DFT results

rev-vdW-DF2 predicts that HfSnO4 (space group C2/c) has a cell volume per atom of 11.4 A^3/atom.